Computed values

* monoclinic Sc2Cr2C3 [C2/m]: DFT-r2SCAN (remark: metallic, and in good metals electrons carry most of the heat) K/μ 1.82, speed of sound (longitudinal) 7.99 km/s, transverse acoustic velocity 4.50 km/s, Debye sound velocity v_D 5.01 km/s, Debye temperature (Θ_D) 656 K, κ_min 1.8 W/m-K
* La7PBr12 [R-3]: r²SCAN+rVV10 K/μ 1.89, speed of sound (longitudinal) 2.72 km/s, transverse acoustic velocity 1.52 km/s, Debye sound velocity v_D 1.69 km/s, Debye temperature (Θ_D) 155 K, κ_min 0.30 W/m-K
* CaSnSe2 [P4/mmm]: r²SCAN+rVV10 K/μ 1.77, speed of sound (longitudinal) 4.40 km/s, transverse acoustic velocity 2.50 km/s, Debye sound velocity v_D 2.78 km/s, Debye temperature (Θ_D) 278 K, κ_min 0.59 W/m-K
* tetragonal PbTe3 [I4/mmm]: r²SCAN+rVV10 (remark: metallic, and in good metals electrons carry most of the heat) K/μ 3.36, speed of sound (longitudinal) 3.04 km/s, transverse acoustic velocity 1.40 km/s, Debye sound velocity v_D 1.58 km/s, Debye temperature (Θ_D) 147 K, κ_min 0.32 W/m-K
* tetragonal MgHgTe2 [P-4m2]: r²SCAN+rVV10 K/μ 3.12, speed of sound (longitudinal) 3.14 km/s, transverse acoustic velocity 1.49 km/s, Debye sound velocity v_D 1.68 km/s, Debye temperature (Θ_D) 154 K, κ_min 0.32 W/m-K
* monoclinic SrAgF4 [C2/m]: DFT-r2SCAN K/μ 1.99, speed of sound (longitudinal) 4.19 km/s, transverse acoustic velocity 2.30 km/s, Debye sound velocity v_D 2.56 km/s, Debye temperature (Θ_D) 306 K, κ_min 0.79 W/m-K
* tetragonal Cu5Zn2Al [I4/mmm]: DFT-r2SCAN (remark: metallic, and in good metals electrons carry most of the heat) K/μ 3.16, speed of sound (longitudinal) 5.02 km/s, transverse acoustic velocity 2.37 km/s, Debye sound velocity v_D 2.66 km/s, Debye temperature (Θ_D) 344 K, κ_min 1.0 W/m-K
* orthorhombic TmNiAl4 [Cmcm]: DFT-r2SCAN (remark: metallic, and in good metals electrons carry most of the heat) K/μ 1.56, speed of sound (longitudinal) 5.89 km/s, transverse acoustic velocity 3.47 km/s, Debye sound velocity v_D 3.84 km/s, Debye temperature (Θ_D) 447 K, κ_min 1.1 W/m-K